Zn4SeS2Te (#82) was studied in Stillinger-Weber (force field), where its isotropic shear modulus μ (Hill approximation) equals 34.96 GPa, its Young's modulus (Voigt–Reuss–Hill average) equals 91.78 GPa, its highest zone-center phonon frequency of the computed cell equals 436.4 cm^-1, its Zn4Se3Te–Zn4S3Te mixing energy (I-42m endmembers as reference) equals -0.060 meV atom⁻¹, its Poisson's ratio (Voigt–Reuss–Hill average) equals 0.313 and its polycrystalline longitudinal elastic wave velocity vl equals 5.148 km/s.
TiNiGe half-Heusler was studied in DFT-LDA, where its isotropic shear modulus μ (Hill approximation) equals 94.06 GPa, its Young's modulus (Voigt–Reuss–Hill average) equals 238.8 GPa, its elastic tensor component C11 equals 282.0 GPa, its elastic tensor component C12 equals 117.7 GPa, its elastic tensor component C44 equals 102.9 GPa and its Poisson's ratio (Voigt–Reuss–Hill average) equals 0.269.
Ti2VO6 (#58) was studied in CHGNet 0.3.0 (machine-learned potential), where its isotropic shear modulus μ (Hill approximation) equals 26.73 GPa, its Young's modulus (Voigt–Reuss–Hill average) equals 73.96 GPa, its Poisson's ratio (Voigt–Reuss–Hill average) equals 0.384, its polycrystalline longitudinal elastic wave velocity vl equals 5.975 km/s, its isotropic aggregate VS equals 2.596 km/s and its Debye temperature from elastic constants equals 389.1 K.
MgPd2Ag6 (#12) was studied in MACE-MPA-0 (machine-learned potential), where its isotropic shear modulus μ (Hill approximation) equals 31.53 GPa, its Young's modulus (Voigt–Reuss–Hill average) equals 84.68 GPa, its Poisson's ratio (Voigt–Reuss–Hill average) equals 0.343, its polycrystalline longitudinal elastic wave velocity vl equals 3.739 km/s, its isotropic aggregate VS equals 1.829 km/s and its Debye temperature from elastic constants equals 236.4 K.
Mg6LaCu2 (#123) was studied in SevenNet-l3i5 (machine-learned potential), where its isotropic shear modulus μ (Hill approximation) equals 14.08 GPa, its Young's modulus (Voigt–Reuss–Hill average) equals 38.30 GPa, its elastic tensor component C11 equals 58.61 GPa, its elastic tensor component C12 equals 38.06 GPa, its elastic tensor component C13 equals 38.89 GPa and its elastic tensor component C33 equals 62.66 GPa.
Within rVV10, Mg2NiBr6 (#12) is found to have an isotropic shear modulus μ (Hill approximation) of 12.16 GPa, a Young's modulus (Voigt–Reuss–Hill average) of 31.25 GPa, a largest atomic spin magnetic moment of 1.421 μ_B and a Poisson's ratio (Voigt–Reuss–Hill average) of 0.285.
Bi2Sb2S3Te3 (#6) was studied in rVV10, where its isotropic shear modulus μ (Hill approximation) equals 14.81 GPa, its Young's modulus (Voigt–Reuss–Hill average) equals 37.99 GPa and its Poisson's ratio (Voigt–Reuss–Hill average) equals 0.283.
Within PET-MAD-S 1.6 (machine-learned potential), HgZnSSe (#17) is found to have an isotropic shear modulus μ (Hill approximation) of 20.94 GPa, a Young's modulus (Voigt–Reuss–Hill average) of 56.11 GPa and a Poisson's ratio (Voigt–Reuss–Hill average) of 0.340.